Computed values

Calculations on substitutional P in trigonal Te (P3$_1$21, trigonal) (under the most favourable growth conditions for the dopant, Δμ_P = 0 eV and Δμ_Te = 0 eV relative to the elemental phases) with r²SCAN+rVV10 with HSE06 band edges + a hydrogenic model with r²SCAN's band mass (remark: an unsure finite-size correction; not checked against measurements) yield a formation energy with Fermi level at valence band top (charge 0) of 1.09 eV.

With ωB97M-V//ωB97X-D3(BJ), we obtain for the product complex for WF$_6$ + Si(NH$_2$)$_4$ → W(NH$_2$)F$_5$ + SiF(NH$_2$)$_3$ in the gas phase (singlet; second reactant: a molecular model of an amino group; surface modeled: silicon nitride) (remark: not checked against measurements) an enthalpy at 298 K relative to the separated reactants of -80.7 kJ/mol.

Calculations on SH adsorbed on the α-cristobalite SiO$_2$ (101) surface (4.9 single silanols nm⁻²) (coverage 0.61 × 10¹⁴ cm⁻², molecular state) with r²SCAN+rVV10 (remark: this method missed its lab check) yield an adsorption energy (negative if bound) of -0.41 eV.

With DFT-r2SCAN, we obtain for Pd$_5$Ba$_2$Ge$_4$ (Cmce, orthorhombic) (r2SCAN-optimized geometry with lattice parameters c < a < b) a mean Fermi velocity of 4.26 ×10⁵ m/s.